{"compound": "Pa3O8", "space_group": "P-62m, no. 189", "method": "r2SCAN meta-GGA", "bandgap calculated with spin–orbit coupling (SOC) [eV]": 0.00}